loss of NH2 from MoO2(NH2)2 to give MoO2(NH2) in the gas phase | CCSD(T)//ωB97X-D3(BJ) (remark: not checked against measurements; some of this molecule's thresholds have a large triples correction) | bond dissociation energy D_0 3.76 eV